DFT results

formula & space group & theory & result \\
\hline
Tm2CoIn8 & P4/mmm & GGA-PBEsol & formation energy from the elements -0.33 eV per atom \\
hexagonal BaAl2O4 & P6_3 & r2SCANh & ε∞ 2.79; minimum optical phonon frequency at q = 0 43 cm-1; wavenumber of the highest vibrational mode at the Brillouin zone center with TO–LO splitting 955 cm-1 \\
cubic ordered In0.25Al0.75As & P-43m & r2SCANh & calculated minimum vertical gap between the valence and conduction bands 2.34 eV; calculated energy gap including spin-orbit interaction 2.22 eV; mass per unit volume 4.29 g/cm3; energy above the convex hull of competing phases 12 meV per atom \\
La2MnZrO6 & P21/c & r2SCAN+U & maximum magnetic moment on an individual atom 4.25 μ_B; net magnetization 0.00 T; energetic preference for ferromagnetism over the lowest-lying alternative ordering -2 meV per magnetic atom \\